DFT results

Q³ α-cristobalite SiO2(101) surface (4.9 SiOH nm⁻²), band of the rock of CH3 bonded to Si (mixed with the antisymmetric Si-C stretch of CH3 bonded to Si; the 2nd highest in wavenumber of 3 such; 2 modes per cell) at the reacting site before the step O-SiMe3* + InMe3 → O-InMe2* + SiMe4 (earlier: SiMe3(NMe2) binds at O-H and loses NMe2 as HNMe2), 1.6 nm² surface cell by r²SCAN+rVV10 (remark: such values missed their lab check in r2SCAN+rVV10) -> harmonic wavenumber of the band's lowest mode 758 cm-1, harmonic wavenumber of the band's highest mode 767 cm-1
β-Si3N4(0001) surface terminated with 6.0 NH2 and 6.0 NH per nm², band of the Si-N stretch of NH2 bonded to Si (3 modes per cell) at the reacting site before the step N-H* + Mo(NtBu)2(NMe2)2 → N-Mo(NtBu)2(NMe2)* + HNMe2, 1.5 nm² surface cell by r²SCAN+rVV10 (remark: such values missed their lab check in r2SCAN+rVV10) -> harmonic wavenumber of the band's lowest mode 833 cm-1, harmonic wavenumber of the band's highest mode 846 cm-1, harmonic wavenumber (as seen by a field normal to the surface) 846 cm-1, harmonic wavenumber (as seen by a field parallel to the surface) 833 cm-1